## reaction MoH2Cp2* → MoH2(Cp)* + (Cp)* on Mo(110)
harmonic transition-state theory on RPBE//rev-vdW-DF2 results
remark: an adsorbate's ring lies on the surface, and has nearly left its metal; it probably has a faster way to split
log10 of the forward rate constant in s⁻¹ at 200 °C: 11.3
log10 of the forward rate constant in s⁻¹ at 300 °C: 11.7
log10 of the forward rate constant in s⁻¹ at 400 °C: 12.0

## reaction SiH3N(CH3)2* → N(CH3)2* + SiH3* on Si-terminated tetragonal WSi2(112) precovered with 9.6 CO per nm², surface cell area 1.24 nm²
harmonic transition-state theory on RPBE//rev-vdW-DF2 results
remark: the surface itself rearranges; the layer rearranges into a lower form than its reference; an adsorbed state may be short-lived; the layer has a lower arrangement that the search missed; counts from the reactant's rearranged layer; the top may be too high, as its layer is in a higher form than the reactant's; the search may have missed a lower arrangement of the layer; may include a further rebuilding of the surface; the layer is metastable; may be too fast, as any rise to the separated fragments isn't counted; the reactant is unbound in this method, so this means little
log10 of the forward rate constant in s⁻¹ at 200 °C: -8.0
log10 of the forward rate constant in s⁻¹ at 300 °C: -4.6
log10 of the forward rate constant in s⁻¹ at 400 °C: -2.3

## the reaction CH3CH(CH3)NCHCH3* → CH3CH(CH3)NCCH3* + H* on Al/Cu-terminated θ-CuAl2(101)
harmonic transition-state theory on rev-vdW-DF2 results
remark: this method missed its lab check on barriers
log10 of the forward rate constant in s⁻¹ at 200 °C: 6.1
log10 of the forward rate constant in s⁻¹ at 300 °C: 7.4
log10 of the forward rate constant in s⁻¹ at 400 °C: 8.3
log10(k_rev/s⁻¹) at 300 °C, per site at unit coverages: 6.5
log10 of the reactive sticking coefficient at 300 °C: -0.5

## reaction Ru(CH2CHCH2)2(cod)* → Ru(CH2CHCH2)(cod)* + CH2CHCH2* on Ru(0001) precovered with 10.1 H per nm², 1.59 nm² cell, cod: 1,5-cyclooctadiene
harmonic transition-state theory on r2SCAN+rVV10//rev-vdW-DF2 results
remark: the same calculation in rev-vdW-DF2 missed its lab check on clean surfaces' barriers; the search may have missed a lower arrangement of the layer; may be too fast, as any rise to the separated fragments isn't counted
log10 of the forward rate constant in s⁻¹ at 200 °C: 6.6
log10 of the forward rate constant in s⁻¹ at 300 °C: 7.7
log10 of the forward rate constant in s⁻¹ at 400 °C: 8.5

## CH3NH* → CH3* + NH* on the Al/Cu-terminated η2-CuAl(001) surface, indexed with b < c < a
harmonic transition-state theory on r2SCAN+rVV10//rev-vdW-DF2 results
remark: the same calculation in rev-vdW-DF2 missed its lab check on barriers
log10 of the forward rate constant in s⁻¹ at 200 °C: -10.1
log10 of the forward rate constant in s⁻¹ at 300 °C: -5.9
log10 of the forward rate constant in s⁻¹ at 400 °C: -2.9
log10(k_rev/s⁻¹) at 300 °C, per site at unit coverages: -7.8

## the reaction cyclo[CH2CH2CHCHCH]* → CpH* + H* on Al-terminated NiAl(100)
harmonic transition-state theory on optB88-vdW//rev-vdW-DF2 results
remark: the same calculation in rev-vdW-DF2 missed its lab check on barriers; the barrier may be too low, as DFT didn't follow the whole path
log10 of the forward rate constant in s⁻¹ at 200 °C: 5.5
log10 of the forward rate constant in s⁻¹ at 300 °C: 6.9
log10 of the forward rate constant in s⁻¹ at 400 °C: 7.9
log10(k_rev/s⁻¹) at 300 °C, per site at unit coverages: 1.8

## dissociation step *CHCCCO → *CHCC + *CO on the (100) facet of Ir
harmonic transition-state theory on rev-vdW-DF2 results
remark: this method missed its lab check on barriers
log10 of the forward rate constant in s⁻¹ at 200 °C: 8.5
log10 of the forward rate constant in s⁻¹ at 300 °C: 9.4
log10 of the forward rate constant in s⁻¹ at 400 °C: 10.0
log10(k_rev/s⁻¹) at 300 °C, per site at unit coverages: 3.0

## Si3H8(ads) → SiH3SiHSiH3(ads) + H(ads) on Mo3Si(110) (Si termination, Cl precoverage 8.9 nm⁻²), surface cell area 1.35 nm²
harmonic transition-state theory on rev-vdW-DF2 results
remark: this method missed its lab check on clean surfaces' barriers; the saddle has no imaginary mode on a rigid slab; the layer rearranges into a higher form than its reference, and a lower one may exist; the barrier may be too low, as DFT didn't follow the whole path; the saddle is mainly another motion than the bond's breaking
log10 of the forward rate constant in s⁻¹ at 200 °C: -13.1
log10 of the forward rate constant in s⁻¹ at 300 °C: -9.1
log10 of the forward rate constant in s⁻¹ at 400 °C: -6.3
log10(sr) at 300 °C, with sr the reactive sticking coefficient without blocking by the layer: -22.6

## elementary step cyclo[CCH2CH2CHCHCH2CHCH]* + O* -> cyclo[CCH2CH2CHCCH2CHCH]* + OH* on the Rh(100) surface
harmonic transition-state theory on rev-vdW-DF2 results
remark: this method missed its lab check on barriers
log10 of the forward rate constant in s⁻¹ at 200 °C, per site at unit coverages: 1.4
log10 of the forward rate constant in s⁻¹ at 300 °C, per site at unit coverages: 3.4
log10 of the forward rate constant in s⁻¹ at 400 °C, per site at unit coverages: 4.9
log10(k_rev/s⁻¹) at 300 °C, per site at unit coverages: 1.4

## decomposition of surface-bound SiH3Cl to surface-bound SiH3 and Cl on Si-terminated PtSi(011) (b < a < c) bearing an Pt precoverage of 17.7 per nm², surface cell area 1.58 nm²
harmonic transition-state theory on optB88-vdW//rev-vdW-DF2 results
remark: the same calculation in rev-vdW-DF2 missed its lab check on clean surfaces' barriers; an adsorbed state may be short-lived; it may split as it lands; the path may rise further; only an estimate, as no saddle converged; further bonds break past the saddle
log10 of the forward rate constant in s⁻¹ at 200 °C: 12.0
log10 of the forward rate constant in s⁻¹ at 300 °C: 12.0
log10 of the forward rate constant in s⁻¹ at 400 °C: 12.0

## reaction Al(CH3)Cl* → AlCl* + CH3* on the Al/Rh termination of RhAl(110) precovered by Al(CH3) at 5.9 per nm², surface cell area 1.01 nm²
harmonic transition-state theory on r2SCAN+rVV10//rev-vdW-DF2 results
remark: the same calculation in rev-vdW-DF2 missed its lab check on clean surfaces' barriers; the layer rearranges into a higher form than its reference, and a lower one may exist; a lower path, on which other bonds change too, may exist; only an estimate, as no saddle converged
log10 of the forward rate constant in s⁻¹ at 200 °C: -27.0
log10 of the forward rate constant in s⁻¹ at 300 °C: -20.1
log10 of the forward rate constant in s⁻¹ at 400 °C: -15.2
log10(k_rev/s⁻¹) at 300 °C, per site at unit coverages: -9.7

## the reaction Sc(cyclo[CCHCHCHCH])CpCl* → ScCpCl* + cyclo[CCHCHCHCH]* on Sc/Si-terminated ScSi(010) (axes c < a < b)
harmonic transition-state theory on rev-vdW-DF2 results
remark: this method missed its lab check on barriers; the saddle has no imaginary mode on a rigid slab; DFT didn't follow the whole path
log10 of the forward rate constant in s⁻¹ at 200 °C: 0.2
log10 of the forward rate constant in s⁻¹ at 300 °C: 2.5
log10 of the forward rate constant in s⁻¹ at 400 °C: 4.1
log10(k_rev/s⁻¹) at 300 °C, per site at unit coverages: 10.3

## the reaction Ti(CH3)2* → Ti(CH2)(CH3)* + H* on Si/Ti-terminated Ti5Si3(0001)
harmonic transition-state theory on RPBE//rev-vdW-DF2 results
remark: the program warned about an electronic state
log10 of the forward rate constant in s⁻¹ at 200 °C: 5.8
log10 of the forward rate constant in s⁻¹ at 300 °C: 7.1
log10 of the forward rate constant in s⁻¹ at 400 °C: 8.0
log10(k_rev/s⁻¹) at 300 °C, per site at unit coverages: 0.7

## CH3CH(CH3)NCHCHNC(CH3)CH3* → CH3CH(CH3)NCHCNC(CH3)CH3* + H* on Ni(111)
harmonic transition-state theory on rev-vdW-DF2 results
remark: this method missed its lab check on barriers
log10 of the forward rate constant in s⁻¹ at 200 °C: 10.3
log10 of the forward rate constant in s⁻¹ at 300 °C: 10.8
log10 of the forward rate constant in s⁻¹ at 400 °C: 11.2
log10(k_rev/s⁻¹) at 300 °C, per site at unit coverages: 7.7

## the reaction SiH3Cl* → SiH2Cl* + H* on Si-terminated IrSi(011) (axes b < a < c) precovered with 5.1 F per nm², 1.57 nm² cell
harmonic transition-state theory on optB88-vdW//rev-vdW-DF2 results
remark: the same calculation in rev-vdW-DF2 missed its lab check on clean surfaces' barriers; it may split as it lands
log10 of the forward rate constant in s⁻¹ at 200 °C: 10.6
log10 of the forward rate constant in s⁻¹ at 300 °C: 10.9
log10 of the forward rate constant in s⁻¹ at 400 °C: 11.1

## the reaction CHCCHCHCHC* → CHCHCHC* + CHC* on Ni/Si-terminated NiSi(010) (axes b < a < c)
harmonic transition-state theory on optB88-vdW//rev-vdW-DF2 results
remark: the same calculation in rev-vdW-DF2 missed its lab check on barriers; the surface itself rearranges; a much lower path may exist
log10 of the forward rate constant in s⁻¹ at 200 °C: -7.0
log10 of the forward rate constant in s⁻¹ at 300 °C: -3.4
log10 of the forward rate constant in s⁻¹ at 400 °C: -0.9
log10(k_rev/s⁻¹) at 300 °C, per site at unit coverages: 1.3

## decomposition of SiH2I2* into SiHI2* and H* over Si-terminated C54 TiSi2(111) with N(CH3)2 preadsorbed at 3.7 × 10¹⁴ cm⁻², surface cell area 1.36 nm²
harmonic transition-state theory on rev-vdW-DF2 results
remark: this method missed its lab check on clean surfaces' barriers; it may split as it lands
log10 of the forward rate constant in s⁻¹ at 200 °C: 3.6
log10 of the forward rate constant in s⁻¹ at 300 °C: 5.3
log10 of the forward rate constant in s⁻¹ at 400 °C: 6.5

## bond scission in cyclo[CH(SiCl3)CHCHCHCH]* giving (Cp)* and SiCl3* on the Si-terminated (210) facet of HfSi (cell edges b < c < a)
harmonic transition-state theory on optB88-vdW//rev-vdW-DF2 results
remark: the same calculation in rev-vdW-DF2 missed its lab check on barriers
log10 of the forward rate constant in s⁻¹ at 200 °C: 7.6
log10 of the forward rate constant in s⁻¹ at 300 °C: 8.5
log10 of the forward rate constant in s⁻¹ at 400 °C: 9.1
log10(k_rev/s⁻¹) at 300 °C, per site at unit coverages: -9.3
log10 of the reactive sticking coefficient at 300 °C: 0.0

## the reaction Ni(CH2CHCH2)(Cp)* → Ni(CH2CHCH)(Cp)* + H* on Si-terminated NiSi2(111) precovered with 5.2 CH2CHCH2 per nm², 1.15 nm² cell
harmonic transition-state theory on optB88-vdW//rev-vdW-DF2 results
remark: the same calculation in rev-vdW-DF2 missed its lab check on clean surfaces' barriers; the surface itself rearranges; the layer rearranges into a lower form than its reference; the layer has a lower arrangement that the search missed; counts from the reactant's rearranged layer; the top may be too high, as its layer is in a higher form than the reactant's; the search may have missed a lower arrangement of the layer; may be too fast, as any rise to the separated fragments isn't counted
log10 of the forward rate constant in s⁻¹ at 200 °C: -7.7
log10 of the forward rate constant in s⁻¹ at 300 °C: -4.2
log10 of the forward rate constant in s⁻¹ at 400 °C: -1.8

## WO(C2H5)F3* → WO(C2H4)F3* + H* on W(110)
harmonic transition-state theory on r2SCAN+rVV10//rev-vdW-DF2 results
remark: the same calculation in rev-vdW-DF2 missed its lab check on barriers
log10 of the forward rate constant in s⁻¹ at 200 °C: 5.6
log10 of the forward rate constant in s⁻¹ at 300 °C: 6.9
log10 of the forward rate constant in s⁻¹ at 400 °C: 7.8
log10(k_rev/s⁻¹) at 300 °C, per site at unit coverages: -2.4

## dissociation of adsorbed cyclo[C(CH3)(SiH3)CHCHCHCH] into adsorbed MeCp and adsorbed SiH3 on Si-terminated ZrSi2(021), with axes c < a < b
harmonic transition-state theory on optB88-vdW//rev-vdW-DF2 results
remark: the same calculation in rev-vdW-DF2 missed its lab check on barriers
log10 of the forward rate constant in s⁻¹ at 200 °C: 7.0
log10 of the forward rate constant in s⁻¹ at 300 °C: 8.1
log10 of the forward rate constant in s⁻¹ at 400 °C: 8.9
log10(k_rev/s⁻¹) at 300 °C, per site at unit coverages: -3.6
log10 of the reactive sticking coefficient at 300 °C: -1.1

## reaction Hf(NH3)Cp2Cl* → HfCp2Cl* + NH3* on Hf/N-terminated HfN(100)
harmonic transition-state theory on r2SCAN+rVV10//rev-vdW-DF2 results
remark: the same calculation in rev-vdW-DF2 missed its lab check on barriers
log10 of the forward rate constant in s⁻¹ at 200 °C: 8.0
log10 of the forward rate constant in s⁻¹ at 300 °C: 9.0
log10 of the forward rate constant in s⁻¹ at 400 °C: 9.7
log10(k_rev/s⁻¹) at 300 °C, per site at unit coverages: -6.7

## Co(CO)3(NO)* ⟶ Co(CO)2(NO)* + CO* on Co/Si-terminated CoSi(100) with an I areal density of 4.3 atoms per nm², surface cell area 1.17 nm²
harmonic transition-state theory on rev-vdW-DF2 results
remark: this method missed its lab check on clean surfaces' barriers; the surface itself rearranges; an adsorbed state may be short-lived; the barrier may be far too high, as the top wasn't joined to the reactant; no saddle, as the path falls straight to the products; may be too fast, as any rise to the separated fragments isn't counted
log10 of the forward rate constant in s⁻¹ at 200 °C: 5.2
log10 of the forward rate constant in s⁻¹ at 300 °C: 6.5
log10 of the forward rate constant in s⁻¹ at 400 °C: 7.4

## SiCl3–H bond-breaking step SiHCl3* → SiCl3* + H* on Si-terminated t-MoSi2(112) with 8.1 CO nm⁻² preadsorbed, surface cell area 1.24 nm²
harmonic transition-state theory on r2SCAN+rVV10//rev-vdW-DF2 results
remark: the same calculation in rev-vdW-DF2 missed its lab check on clean surfaces' barriers; the surface itself rearranges; the layer rearranges into a lower form than its reference; an adsorbed state may be short-lived; the layer has a lower arrangement that the search missed; counts from the reactant's rearranged layer; the top may be too high, as its layer is in a higher form than the reactant's; may include a further rebuilding of the surface; only an estimate, as no saddle converged; may be too fast, as any rise to the separated fragments isn't counted
log10 of the forward rate constant in s⁻¹ at 200 °C: 3.7
log10 of the forward rate constant in s⁻¹ at 300 °C: 5.1
log10 of the forward rate constant in s⁻¹ at 400 °C: 6.1

## the reaction SiHCl3* → SiHCl2* + Cl* on Si-terminated TaSi2(10-12) precovered with 7.9 Cl per nm², 1.53 nm² cell
harmonic transition-state theory on rev-vdW-DF2 results
remark: this method missed its lab check on clean surfaces' barriers; the surface itself rearranges; the layer rearranges into a lower form than its reference; the layer has a lower arrangement that the search missed; counts from the reactant's rearranged layer; the top may be too high, as its layer is in a higher form than the reactant's; may include a further rebuilding of the surface; may be too fast, as any rise to the separated fragments isn't counted
log10 of the forward rate constant in s⁻¹ at 200 °C: -7.1
log10 of the forward rate constant in s⁻¹ at 300 °C: -3.9
log10 of the forward rate constant in s⁻¹ at 400 °C: -1.6

## Mo(PF3)4* dissociation to Mo(PF3)3* + PF3* on Mo5Si3(110)-Si
harmonic transition-state theory on optB88-vdW//rev-vdW-DF2 results
remark: the same calculation in rev-vdW-DF2 missed its lab check on barriers; no saddle was found on the path
log10 of the forward rate constant in s⁻¹ at 200 °C: 3.0
log10 of the forward rate constant in s⁻¹ at 300 °C: 4.7
log10 of the forward rate constant in s⁻¹ at 400 °C: 5.9
log10(k_rev/s⁻¹) at 300 °C, per site at unit coverages: -3.1

## the reaction Al(N(CH3)2)3F* → Al(N(CH3)2)3* + F* on Al/Ru-terminated RuAl(110)
harmonic transition-state theory on rev-vdW-DF2 results
remark: this method missed its lab check on barriers; a much lower path may exist
log10 of the forward rate constant in s⁻¹ at 200 °C: 2.6
log10 of the forward rate constant in s⁻¹ at 300 °C: 4.7
log10 of the forward rate constant in s⁻¹ at 400 °C: 6.1
log10(k_rev/s⁻¹) at 300 °C, per site at unit coverages: 6.9

## the reaction CH3CH2CH2* → CH3CH2CH* + H* on Al-terminated D023-ZrAl3(110)
harmonic transition-state theory on RPBE//rev-vdW-DF2 results
log10 of the forward rate constant in s⁻¹ at 200 °C: -0.9
log10 of the forward rate constant in s⁻¹ at 300 °C: 1.5
log10 of the forward rate constant in s⁻¹ at 400 °C: 3.2
log10(k_rev/s⁻¹) at 300 °C, per site at unit coverages: 0.6

## surface reaction CHN(C)CHCHN_ads → CHCHN_ads + CHNC_ads at the Co/Si-terminated (110) surface of CoSi2
harmonic transition-state theory on rev-vdW-DF2 results
remark: this method missed its lab check on barriers; the surface itself rearranges; the barrier may be far too high, as the path may not begin at the reactant's lowest pose
log10 of the forward rate constant in s⁻¹ at 200 °C: 6.3
log10 of the forward rate constant in s⁻¹ at 300 °C: 7.6
log10 of the forward rate constant in s⁻¹ at 400 °C: 8.5

## reaction Sc(Me-amd)Cp2* → ScCp2* + Me-amd* on Al/Sc-terminated Al3Sc(111) precovered with 2.0 (Cp) per nm², 2.03 nm² cell, Me-amd: N,N'-dimethylacetamidinate
harmonic transition-state theory on rev-vdW-DF2 results
remark: this method missed its lab check on clean surfaces' barriers; the barrier may be too high, as the path starts above the reactants' lowest state; the layer rearranges into a higher form than its reference, and a lower one may exist; DFT didn't follow the whole path; may be too fast, as any rise to the separated fragments isn't counted
log10 of the forward rate constant in s⁻¹ at 200 °C: -18.2
log10 of the forward rate constant in s⁻¹ at 300 °C: -13.3
log10 of the forward rate constant in s⁻¹ at 400 °C: -9.8
log10(sr) at 300 °C, with sr the reactive sticking coefficient without blocking by the layer: -23.4

## splitting of adsorbed N(CH3)2 into adsorbed CH3NCH2 and one hydrogen adatom on Al-terminated Al3Ta(110) with aluminum predeposited at an areal density of 17.2 atoms/nm², surface cell area 1.4 nm²
harmonic transition-state theory on r2SCAN+rVV10//rev-vdW-DF2 results
remark: the same calculation in rev-vdW-DF2 missed its lab check on clean surfaces' barriers; the barrier may be too high, as the path starts above the reactants' lowest state; the saddle has no imaginary mode on a rigid slab
log10 of the forward rate constant in s⁻¹ at 200 °C: -6.1
log10 of the forward rate constant in s⁻¹ at 300 °C: -2.6
log10 of the forward rate constant in s⁻¹ at 400 °C: -0.1